Simulation summary

the reactant complex of the gas-phase protolysis Ir(MeCp)(chd) + HCOOH → Ir(HCOO)(chd) + MeCpH (singlet; MeCpH: 1-methylcyclopentadiene, chd: 1,3-cyclohexadiene) was studied in ωB97X-D3(BJ), where its H-C bond distance (bond that forms during the reaction) equals 2.62 Å and its hydrogen-carbon bond order from Mayer analysis for the bond that the reaction forms equals 0.03.

the saddle point for the gas-phase Zn(C2H5)2 + HCOOH → Zn(C2H5)(HCOO) + C2H6 protonolysis reaction (singlet path) was studied in ωB97X-D3(BJ), where its r_H–C (forming bond) equals 1.49 Å and its MBO(H···C) for the bond being formed equals 0.35.

the reactant complex of the gas-phase reaction HfCpCl3 + Si(OH)(OSiH3)3 → Hf(OSi(OSiH3)3)Cl3 + CpH (singlet; second reactant: a molecular model of a lone silanol; surface modeled: silica) was studied in ωB97X-D3(BJ), where its H-C bond distance (bond that forms during the reaction) equals 3.39 Å and its hydrogen-carbon bond order from Mayer analysis for the bond that the reaction forms equals 0.00.

Within ωB97X-D3(BJ), an intermediate of the gas-phase silylation Ir(MeCp)(cod) + SiH4 → Ir(SiH3)(cod) + MeCpH (singlet, whose only reacting bonds are the old Ir-C and the new Ir-Si; MeCpH: 1-methylcyclopentadiene, cod: 1,5-cyclooctadiene) is found to have a H-C bond distance (bond that forms during the reaction) of 2.59 Å and a hydrogen-carbon bond order from Mayer analysis for the bond that the reaction forms of 0.00.

Within ωB97X-D3(BJ), the reactant complex of the gas-phase reaction Al(CH3CH(CH3)O)(CH3)2 + Si(NH2)4 → Al(NHSi(NH2)3)(CH3CH(CH3)O)(CH3) + CH4 (singlet; second reactant: a molecular model of an amino group; surface modeled: silicon nitride) is found to have a H-C bond distance (bond that forms during the reaction) of 3.17 Å and a hydrogen-carbon bond order from Mayer analysis for the bond that the reaction forms of 0.00.

Within ωB97X-D3(BJ), the first-order saddle point along the gas-phase silylation pathway from Al(CH3)2Cl + SiH2Cl2 to Al(SiHCl2)(CH3)Cl + CH4 (singlet path) is found to have a r_H–C (forming bond) of 1.51 Å and a MBO(H···C) for the bond being formed of 0.30.